First-principles data

Formula & Space group & System & Theory & Shortest distance from Ni to the nearest Ni [Å] & Shortest distance from Ni to the nearest Si [Å] & Shortest distance from Si to the nearest Si [Å] \\
\hline
NiSi & Pnma & randomly placed Ni vacancies, 3.1 per 100 lattice sites, or 6% of the Ni sites & PBEsol & 2.57 & 2.21 & 2.48 \\